{"compound": "F-terminated amorphous HfO2 (6.7 F nm⁻²)", "system": "surface Hf atom (bonded to 6 O, and to F of the adsorbate; 3.7 Å below the adsorbate-free surface's top heavy atom) beside intact adsorbed WF6, adsorbed at a surface density of 0.84 × 10¹⁴ per cm²", "method": "PBEsol ΔSCF on r2SCAN+rVV10 geometries", "remark": "its lab check passed, but had no case like this; one small patch, and a learned potential made the glass; the surface is metastable, as it has a lower form; its calibration, in a metal, may not carry over; a bond of the surface opens; less sure for a transition metal in a compound", "core-level Hf 4f7/2 binding energy (from the vacuum level of the adsorbate-free surface, calibrated to one measured line) [eV]": 21.89}